Simulation summary

V4AlSn (space group I422); r2SCAN; DOS within ~0.2 eV of EF: 0.872 states/eV per atom; Voigt–Reuss–Hill shear modulus: 30.84 GPa; isotropic Young's modulus in the Voigt–Reuss–Hill (VRH) scheme: 86.13 GPa; C11: 177.1 GPa; C12: 134.4 GPa; C13: 85.55 GPa
Ti₂W₃Ni (space group No. 5), 8 GPa; r2SCAN; DOS within ~0.2 eV of EF: 0.832 states/eV per atom
CoWAs₂ (space group No. 194); PBEsol; DOS within ~0.2 eV of EF: 0.511 states/eV per atom; Voigt–Reuss–Hill shear modulus: 105.9 GPa; isotropic Young's modulus in the Voigt–Reuss–Hill (VRH) scheme: 270.4 GPa; C11: 293.2 GPa; C12: 135.0 GPa; C13: 153.8 GPa
Ce2CN2O2 (space group P-3m1), on the lattice of Sm2CN2O2; PBEsol; DOS within ~0.2 eV of EF: 1.719 states/eV per atom; spin polarization P close to the Fermi level: 92.80 %; maximum local spin moment: 0.877 μ_B
Co₂Cu₃Ni₃ (space group No. 6); HSE06 (remark: doubtful: the cell isn't fully relaxed); DOS within ~0.2 eV of EF: 0.266 states/eV per atom; spin polarization P close to the Fermi level: -17.52 %; maximum local spin moment: 2.362 μ_B
LiCuAg₃Zn₄ (space group No. 44), under biaxial strain of +1% in the (010) plane; GAM; DOS within ~0.2 eV of EF: 0.278 states/eV per atom; elastic strain energy: 1.297 meV/atom; avg. in-plane stress (+ = tension): 1.510 GPa
Cr₂B (space group No. 140), ε_biax = +2% in the (001) plane, all other strains zero; PBEsol; DOS within ~0.2 eV of EF: 0.938 states/eV per atom; elastic strain energy: 16.24 meV/atom; avg. in-plane stress (+ = tension): 13.32 GPa
Zr₃In₂Ga (space group No. 123), -0.75% axial strain in the [100] direction; r2SCAN; DOS within ~0.2 eV of EF: 0.601 states/eV per atom; elastic strain energy: 0.595 meV/atom; tension-positive uniaxial stress: -1.114 GPa